First-principles data

| Crystal | Symmetry | Method | Index of refraction at 589 nm for light polarized 47° from the c-axis | RI at 589 nm (vibration direction 4° from b) | Refractive index n at 36° from [100] (λ = 589 nm) |
|---|---|---|---|---|---|
| Li2Ag4P6O18·2H2O | P-1, no. 2 | r2SCAN shifted to the HSE06 gap | 1.63 | 1.65 | 1.67 |